Simulation summary

According to rev-vdW-DF2, AuLuOSe [Cmme] has an orientationally averaged effective hole mass (harmonic average) of 0.273 m₀. At the r²SCAN level, MgGa2HfO6 [R3] shows a cell volume per atom of 10.5 Å^3/atom. According to HSEsol+SOC, S3Se2TeTi3 [P3m1] has a mean density of states in a window of roughly ±0.2 eV centred on EF of 0.207 states/eV per atom. At the HISS level, ordered In0.25Ga0.25Al0.5Sb [I-4] shows a theoretical lowest direct band-gap energy E_dir of 1.675 eV and an orientationally averaged effective hole mass (harmonic average) of 0.163 m₀. According to HSE06@PBE, FMg2N [I4_1/amd] (-2% biaxial strain in the (110) plane) has a theoretical bandgap energy of 3.63 eV. At the GGA-PBEsol level, CuSe2Tl [I-42d] (remark: without LO-TO splitting) shows a highest optical phonon frequency at Γ of 203 cm^-1. According to HISS, CrNi5 [Cmmm] (remark: doubtful) has a cell volume per atom of 13.0 Å^3/atom. According to DSH, ordered AuBr0.5I0.5 [P-42_1m] (at 2 GPa) has a theoretical bandgap energy of 2.65 eV. At the LDA (VWN) level, rock-salt TaC [Fm-3m] (-1.5% biaxial strain in the (110) plane) shows a mean density of states in a window of roughly ±0.2 eV centred on EF of 0.311 states/eV per atom and a mean Fermi velocity ⟨vF⟩ of 9.444 10⁵ m/s. According to M05, ordered Ga0.5Al0.5N [P-4m2] (at 10 GPa) has a theoretical lowest direct band-gap energy E_dir of 5.437 eV. According to MACE-MPA-0 (machine-learned potential), BrCaClH4O2 [Cm] (remark: doubtful) has a bulk modulus B of 21 GPa. At the PET-OMat-S (machine-learned potential) level, CdHfRu2 [P4/mmm] shows a Hill-averaged shear modulus GH of 77.53 GPa, a modulus of elasticity (Hill average) of 202.6 GPa, an elastic stiffness coefficient c11 of 289.8 GPa, an elastic stiffness coefficient c12 of 86.22 GPa, an elastic stiffness coefficient c13 of 142.0 GPa and an elastic stiffness coefficient c33 of 254.0 GPa. At the r²SCAN level, ordered Cd0.25Hg0.75S0.25Te0.75 [Amm2] (+1.6% biaxial strain in the (001) plane) shows a largest S–ligand distance in the first coordination shell of 2.653 Å and a (001) out-of-plane strain of -2.381 %. According to r²SCAN, PbSe4Sr3 [P4/mmm] (-1% biaxial strain in the (001) plane) has a cell volume per atom of 30.0 Å^3/atom. According to r2SCAN+D3(BJ)-ATM, CCu2V2 [R-3m] has an E_f of -0.17 eV/atom. According to LDA, La2Cu2GeSn [P-6m2] (remark: doubtful: the average over energy may be far from the value at the Fermi level itself, and can even change the other way) has a mean density of states in a window of roughly ±0.2 eV centred on EF of 0.429 states/eV per atom.